DFT results

HfO2 (Pca21), F on O's site next to a vacancy of O, charge 0, spin 1/2, on the O site with 3 Hf at a mean 2.10 Å and the O site with 4 Hf at a mean 2.18 Å, about C1 symmetry, nucleus: F with 3 Hf at 2.13 to 2.33 Å, part of the defect, 2.33 Å from the atom with the most spin
functional: HSE06 hybrid DFT
remark: the electron may be partly the host's own; in a test radical the isotropic part was over 25% off the all-electron value
principal value of A(¹⁹F) with the smallest magnitude: 136 MHz
¹⁹F hyperfine A-tensor eigenvalue with the second-largest absolute value: 136 MHz
principal fluorine-19 hyperfine coupling of greatest magnitude: 199 MHz
core spin-polarization component of the ¹⁹F isotropic HFCC: -10.6 MHz

alpha-quartz GeO2 (P3121), F on O's site next to interstitial H, charge +1, spin 1/2, about C1 symmetry, nucleus: F with 1 Ge at 1.72 Å, part of the defect, 3.08 Å from the atom with the most spin
functional: HSE06 hybrid DFT
remark: this charge is never the stable one; in a test radical the isotropic part was over 25% off the all-electron value
principal value of A(¹⁹F) with the smallest magnitude: 4.40 MHz
¹⁹F hyperfine A-tensor eigenvalue with the second-largest absolute value: 4.57 MHz
principal fluorine-19 hyperfine coupling of greatest magnitude: 8.39 MHz
core spin-polarization component of the ¹⁹F isotropic HFCC: 0.07 MHz

4H-SiC (P6$_{3}$mc), complex of substitutional gallium on the silicon site and substitutional fluorine on the carbon site, 4H polytype, charge +1, spin 1/2, on the hexagonal site of Si and the quasi-cubic site of C, about C1 symmetry, nucleus: F with 2 Si at 1.87 to 1.88 Å, part of the defect, 2.57 Å from the atom with the most spin
functional: HSE06 hybrid DFT
remark: this charge is never the stable one; in a test radical the isotropic part was over 25% off the all-electron value
principal value of A(¹⁹F) with the smallest magnitude: 1605 MHz
¹⁹F hyperfine A-tensor eigenvalue with the second-largest absolute value: 1609 MHz
principal fluorine-19 hyperfine coupling of greatest magnitude: 1787 MHz
core spin-polarization component of the ¹⁹F isotropic HFCC: -4.21 MHz

m-ZrO$_{2}$, complex of a fluorine interstitial and substitutional fluorine on the oxygen site, charge +1, spin 1/2, on the O site with 3 Zr at a mean 2.09 Å, about C1 symmetry, nucleus: F with 3 Zr at 2.23 to 2.25 Å, 1 F at 2.24 Å and 3 O at 2.44 to 2.54 Å, part of the defect, 3.53 Å from the atom with the most spin
functional: HSE06 hybrid DFT
remark: in a test radical the isotropic part was over 25% off the all-electron value
principal value of A(¹⁹F) with the smallest magnitude: 1.82 MHz
¹⁹F hyperfine A-tensor eigenvalue with the second-largest absolute value: -2.16 MHz
principal fluorine-19 hyperfine coupling of greatest magnitude: -5.88 MHz
core spin-polarization component of the ¹⁹F isotropic HFCC: -1.07 MHz

Si, complex of a fluorine interstitial and tellurium at a substitutional site, charge 0, spin 1/2, about C3v symmetry, nucleus: F with 1 Si at 1.72 Å, part of the defect, 6.02 Å from the atom with the most spin
functional: HSE06 hybrid DFT
remark: the cell is far too small for this state; sensitive to the k-mesh; in a test radical the isotropic part was over 25% off the all-electron value
principal value of A(¹⁹F) with the smallest magnitude: 24.9 MHz
¹⁹F hyperfine A-tensor eigenvalue with the second-largest absolute value: 24.9 MHz
principal fluorine-19 hyperfine coupling of greatest magnitude: 29.8 MHz
core spin-polarization component of the ¹⁹F isotropic HFCC: -0.35 MHz

bixbyite In$_{2}$O$_{3}$, complex of a fluorine interstitial and substitutional zirconium on the indium site, charge +1, spin 1/2, on the In site with 6 O at a mean 2.19 Å, about C1 symmetry, nucleus: F with 1 Zr at 2.09 Å, 1 In at 2.17 Å and 1 O at 2.23 Å, part of the defect, 2.23 Å from the atom with the most spin
functional: HSE06 hybrid DFT
remark: a lower, rearranged state exists; in a test radical the isotropic part was over 25% off the all-electron value
principal value of A(¹⁹F) with the smallest magnitude: 2.99 MHz
¹⁹F hyperfine A-tensor eigenvalue with the second-largest absolute value: 6.38 MHz
principal fluorine-19 hyperfine coupling of greatest magnitude: 431 MHz
core spin-polarization component of the ¹⁹F isotropic HFCC: -99.1 MHz